r²SCAN gives a (11-1)-oriented MoTa11Si24 surface (space group C2, monoclinic) a surface energy of 2.14 J/m².
r²SCAN gives Ta2AgTe4 (space group C2/m, monoclinic) a density of 9.05 g/cm³, an energy above competing phases of 46 meV/atom, a cohesive energy of 4.30 eV/atom and a states at Fermi level of 0.42 per eV per atom.
r²SCAN gives rock-salt YTe (space group Fm-3m, cubic) a formation energy of -1.52 eV per atom.
r²SCAN gives the (112) surface of BaCa7Ti8O24 (space group I-4m2) a surface energy of 1.43 J/m².
r²SCAN predicts that Ba6GeO8 (space group Fm-3m, cubic) has a magnetic moment of 0.00 μB per atom.
a fit to the RPA's screening (on r2SCAN's bands) gives MgIn2GeN4 (space group Pc) an inverse range of the screening of 1.34 Å⁻¹.
r²SCAN gives FeZrGe2 (space group Cmce, orthorhombic) a shear modulus of 82 GPa and a Young's modulus of 204 GPa.
r²SCAN predicts that V2In2O7 (space group Fd-3m, cubic) has a formation energy of -2.20 eV per atom.